First-principles data

r²SCAN predicts that BaAl₂O(BO₃)₂ (Cm, monoclinic) has a volume of 14.7 Å³/atom.
HSE06 predicts that Ag₃AsS₄ (I4̄2m, tetragonal) has a magnetic moment of 0.00 μB/atom.
r2SCAN+rVV10 gives Tl₂AgFeBr₆ (I4/m, tetragonal) a formation energy of -0.75 eV/atom.
r²SCAN predicts that Ta₄NiP (P4/mcc, tetragonal) has a volume of 15.4 Å³/atom.
PBE gives CaIn₂As₂ (R3̄m, rhombohedral) a density of 5.04 g/cm³, an energy above competing phases of -29 meV/atom, a cohesive energy of 3.09 eV/atom and a states at Fermi level of 0.008 per eV per atom.
r²SCAN gives zircon-type PaSiO₄ a magnetic moment of 0.17 μB/atom.
PBE predicts that SrCuMn₂O₆ (C2/m, monoclinic) has a magnetic moment of 0.00 μB/atom.
r2SCAN+U gives FeTcO₃ (Pna2₁, orthorhombic) a density of 6.35 g/cm³.
r2SCANh gives BaBiO₂Cl (Cmcm, orthorhombic) a magnetic moment of 0.00 μB/atom.
r2SCAN+rVV10 predicts that CsMnTiSe₃ (Cmcm, orthorhombic) has a density of 4.94 g/cm³, an energy above competing phases of 60 meV/atom, a cohesive energy of 4.16 eV/atom and a states at Fermi level of 0.32 per eV per atom.
r2SCAN+rVV10 gives K₂HfF₆ (P4/mnc, tetragonal) a density of 3.95 g/cm³, an energy above competing phases of 97 meV/atom and a cohesive energy of 5.20 eV/atom. Measurements on K2HfF6 (C2/c) find a density of 4.76 g/cm³.
HSE06 gives SrHSeBr (C2/m, monoclinic) a calculated band gap of 4.23 eV.